lithium nitride Li3N in No. 191, substitutional S impurity at the N site, 1 in 8 by LAK (remark: doubtful: it includes the strain energy of another functional's geometry) => ΔE_sub -0.91 eV
indium gallium aluminum antimonide InGaAl3Sb5 in No. 160 by RS-DDH => calculated largest eigenvalue gap in the neighborhood of the Fermi level 0.656 eV, calculated energy separation between the highest filled and lowest empty states 0.656 eV
MgSrP2O7 in No. 5 by DFT-r2SCAN => bulk modulus B 102 GPa
hafnium manganese germanide Hf2Mn3Ge4 in No. 69 by DFT (LDA) (remark: doubtful: it includes the strain energy of another functional's geometry) => ΔEf -0.40 eV per atom
tin titanium niobium sulfide SnTiNb2S8, neutral vacant Nb site (site 1 of 2) in a sheet, 36-atom cell by DFT-r2SCAN => vertical distance between the top and bottom atoms 3.104 Å, average displacement of first-nearest-neighbor atoms away from the defect site 0.031 Å, maximum atomic displacement in the host lattice 0.437 Å
manganese aluminum silicide MnAlSi in No. 107 by PET-OMat-S (machine-learned potential) => Hill shear modulus 130.4 GPa, Young's modulus (Voigt–Reuss–Hill average) 314.7 GPa, C11 301.4 GPa, C12 120.2 GPa, C13 117.4 GPa, C33 294.2 GPa
Sc2Zr3Zn2 in R3m, (11-20) surface, 9.5 Å film by HSE03 (remark: doubtful: it includes the strain energy of another functional's geometry) => specific surface energy 1.54 J/m2
silver chloride AgCl in No. 160, (11-20) face, 6.3 Å film by DFT-PBEsol => E_vac − E_CBM 4.46 eV [experiment: AgCl (Fm-3m): electron affinity 3 eV]
strontium iron tin oxide Sr3Fe2SnO9 in No. 147, neutral vacant O site (next to 2 Fe), 45-atom cell by DFT-r2SCAN => density of states within about 0.4 eV of the Fermi energy 0.051 states/eV per atom, spin polarization near EF 82.55 %, net magnetic moment of the simulation cell (spin only) 26 Bohr magnetons, max. atomic spin moment ms 3.642 Bohr magnetons
cesium rubidium iodide CsRb4I5 in No. 71, (100) face, 7.8 Å film by DFT-HSE06 => calculated VBM–CBM gap 4.10 eV
intermetallic ScPd2Ni in No. 123, neutral vacant Ni site, 32-atom cell, from the pure elements by DFT-HSE06 (remark: doubtful: it includes the strain energy of another functional's geometry) => E_f 0.48 eV
scandium molybdenum oxide Sc2MoO6 in No. 136 by PBEsol+U => calculated VBM–CBM gap 2.08 eV